Calculated properties

We ran r²SCAN on Fr₂CuF₈ (space group No. 139) and found that its in-plane (ab) electron effective mass is 47 m_0.

We ran r2SCAN+U on PbCo(PO₄)₂ (space group No. 12) and found that its electron m* (∥ b) is 0.56 m_0, its effective electron mass at 17° to the [101] direction is 0.78 m_0 and its effective electron mass at 7° to the [101̄] direction is 0.91 m_0.

We ran r²SCAN on SrF₃ (space group No. 63) and found that its electron effective mass along the c axis is 4.9 m_0, its electron m* (∥ b) is 22 m_0 and its electron m* (∥ a) is 35 m_0.

We ran r2SCAN+U+rVV10 on Cu₂NiBr₈ (space group No. 2) and found that its effective electron mass at 18° to the [11̄1] direction is 4.3 m_0, its effective electron mass at 21° to the [111̄] direction is 7.0 m_0 and its effective electron mass at 12° to the [011] direction is 24 m_0.

We ran r²SCAN on BaBi(PO₄)₂ (space group No. 147) and found that its in-plane (ab) electron effective mass is 4.1 m_0 and its electron effective mass along the c axis is 36 m_0.

When Cs2Hg2NiBr8 (space group C2/m) is calculated with r2SCAN+U+rVV10, the electron effective mass along the c axis is 16 m_0.

When NaTeF₆ (space group No. 149) is calculated with r²SCAN, the in-plane (ab) electron effective mass is 7.0 m_0 and the electron effective mass along the c axis is 8.3 m_0.

When Ba₇Bi(BO₃)₆ (space group No. 148) is calculated with r²SCAN, the in-plane (ab) electron effective mass is 24 m_0 and the electron effective mass along the c axis is 16 m_0.